Formula  Space group  Case  Theory  Remark  ΔE_sub [eV]
SrAu4Sn  F-43m  La_Sr center, 1 out of 4  r²SCAN  doubtful  -0.56
MgZn2-type UNi2  -  La_U center, 1 out of 12  MACE-MPA-0 (machine-learned potential)  -  0.19
Hf4ZrS10  P-3m1  Sn_Hf center (site 2 of 2), 1 out of 12  HSE06+D3(BJ)  doubtful: it includes the strain energy of another functional's geometry  4.33
MgCd2S3  Immm  Br substituting for S (site 2 of 2), 1 in 15  GGA-PBEsol  -  0.06
Pt2BiSe3  R-3m  Pb substituting for Bi, 1 in 4  LDA  doubtful: it includes the strain energy of another functional's geometry  -0.28
Sc4InSnC2  P-6m2  Ta_Sc center (site 1 of 2), 1 out of 16  HSE06  doubtful  0.27
Li2InAlSe4  I-42m  Ti_In center, 1 out of 4  PET-OMat-S+D3(BJ) (machine-learned potential)  -  -0.28
La4PdZn  P4/mcc  Au_Pd center, 1 out of 4  PET-OMAD-S (machine-learned potential)  doubtful: it relaxed to a cell whose proportions differ from the given one's by over 8%  0.03
Ca2LaAlN  P2/m  Fe_Al center, 1 out of 6  PET-OMat-S (machine-learned potential)  -  2.39
Mg3Nb6O11  P-3m1  Mo substituting for Nb, 1 in 12  r²SCAN  -  1.48
Mo3Zn  Pm-3n  W_Mo center, 1 out of 24  r²SCAN+rVV10  doubtful: it includes the strain energy of another functional's geometry  0.22
Ti10Ge3Si3  P-62m  Al_Si center, 1 out of 6  GGA-PBEsol  -  1.48